| Crystal | System | Theory | Remark | O 1s BE shift (initial state only) vs. mean O BE of the defect-free film [eV] | ΔEB(O 1s, initial state) with respect to the same site in the defect-free cell [eV] |
|---|---|---|---|---|---|
| InGaZnO4 in a low-density amorphous state at 5.24 g/cm³ | O atom (bonded to 2 In, 1 Ga and 1 Zn; to 1 In, 1 Ga and 1 Zn without the defect; 2.84 Å from the defect) at interstitial H (charge -1; as H on metal; nearest metals In at 1.7 Å, Ga at 3.1 Å, Ga at 3.5 Å, Zn at 3.7 Å and Ga at 3.7 Å) | DFT-r2SCAN | not checked against measurements; a learned potential made the glass; usually not the lowest form at this charge; without the cell's charged background, about 0.2 eV higher per unit of positive charge; with the core hole its sign may differ | 0.36 | -0.28 |